Calculated properties

According to PBE+D3(BJ), MoSeS in Pm has an avg. interlayer spacing of 6.178 Å.
At the PBE+D3(BJ) level, WMoS3Se in Cm shows an avg. interlayer spacing of 6.121 Å.
At the PBE+D3(BJ) level, WMoAs2I2 in Pm shows an avg. interlayer spacing of 12.86 Å.
At the PBE+D3(BJ) level, ReMoS2Se2 in P21/m shows an avg. interlayer spacing of 6.271 Å.